DFT results

- rhombohedral La8GeBi3Te4 (space group No. 166): r2SCAN+rVV10 Ge 4p-band center vs. E_F (occupied states) -1.47 eV, electron occupation of the 6s subshell per bismuth atom 1.5, Bi 6s-band center vs. E_F (occupied states) -10.82 eV, electron occupation of the 6p subshell per bismuth atom 3.7, Bi 6p-band center vs. E_F (occupied states) -2.27 eV, electron occupation of the 5s subshell per tellurium atom 1.6
- monoclinic La6Ge2AsS3 (space group No. 12): r2SCAN+rVV10 Ge 4p-band center vs. E_F (occupied states) -1.13 eV, electron occupation of the 4s subshell per arsenic atom 1.5, As 4s-band center vs. E_F (occupied states) -10.27 eV, electron occupation of the 4p subshell per arsenic atom 3.8, As 4p-band center vs. E_F (occupied states) -2.31 eV, electron occupation of the 3p subshell per sulfur atom 4.6